Compound	Space group	Theory	Transverse speed of sound in a polycrystal [km/s]	Elastic Debye temperature [K]
Sr3Mg2CoO6	C2	MACE-MPA-0 (machine-learned potential)	2.796	372.2
TiAgNaRb2Se4	C222, no. 21	BEEF-vdW	1.470	152.1